Calculated properties

At the PBE+D3(BJ) level, a 2D form of indium(II) telluride (InTe) shows a valence band maximum below the vacuum level of 5.47 eV.
At the RPBE+D3 level, a 2D form of InSbSe₂Te (two layers, turned 180°, Te over Se) (remark: doubtful) shows a valence band maximum below the vacuum level of 5.56 eV.
At the LDA level, a sheet of SnS2 (two layers, parallel, S over a deeper S) shows a valence band maximum below the vacuum level of 6.89 eV.
According to HSE03, a 2D form of titanium disulphide (TiS₂) has a valence band maximum below the vacuum level of 5.96 eV.
At the r²SCAN+D3(BJ) level, a sheet of InGaS2 (two layers, turned 180°, S over In) (remark: doubtful) shows a valence band maximum below the vacuum level of 6.66 eV.
According to MS2, a 2D form of ordered In₀.₅Ga₀.₅Te (two layers, parallel, Te over a hollow) (remark: doubtful) has a valence band maximum below the vacuum level of 5.24 eV.
At the HSEsol level, a sheet of SnSSe (two layers, turned 180°, Se over S) (remark: doubtful) shows a valence band maximum below the vacuum level of 6.87 eV.
According to PBE, a sheet of MoTe2 (two layers, parallel, Te over Te) has a valence band maximum below the vacuum level of 4.80 eV.